compound & system & theory & length of the new Al-Si bond in the product [Å] \\
\hline
Si(111), with one H on each top Si atom & reaction Si-H* + AlMe3 → Si-AlMe2* + CH4 (ligand exchange on a hydrogen-ended surface), 1.15 nm² cell & r2SCAN+rVV10 & 2.47 \\